formula, case, theory, remark, result
amorphous Ta₂O₅ surface with an OH density of 4.7 nm⁻², "full inhibitor layer of pyridine (bound by pyridine → pyridine*), 1.27 nm² cell, 1.6 molecules per nm²", optB88-vdW//r2SCAN+rVV10, r2SCAN+rVV10 missed its lab check on layers' densities and losses; one more molecule would fit; one patch of a glass that a learned potential made; the slab has a lower form, average reaction energy per molecule -1.48 eV; reaction energy for returning the most weakly bound molecule to the layer -1.35 eV
face-centered cubic Co, Pd_Co center, RPBE, this method missed its lab check, hydrostatic strain-induced shift in formation energy at ΔV/V = -1.5% 94 meV; hydrostatic strain-induced shift in formation energy at ΔV/V = +1.5% -90 meV; change in defect formation energy at -2% biaxial strain in the (111) plane 196 meV; change in defect formation energy at +2% biaxial strain in the (111) plane -166 meV; ΔE_f at -1% strain under uniaxial stress along [100] 17 meV; ΔE_f at +1% strain under uniaxial stress along [100] -16 meV